formula  space group  system  theory  result  experiment
La2AsTe  R-3m  -  r2SCAN  lattice constant a 4.447 Å; c 22.39 Å  -
Ni2Ge  P6_3/mmc  Mo_Ge center, 25% Mo doping  r2SCAN  lattice constant a 4.027 Å; c 5.002 Å; average distance from the impurity site to the 11 nearest atoms 2.549 Å; lattice volume change on a per-atom basis 1.773 %  -
ScPd  Pm-3m  -  r2SCAN  lattice constant a 3.292 Å  a = 3.282 Å (CsCl type)
TiCo4Cu  F-43m  -  PBEsol  lattice constant a 6.505 Å  -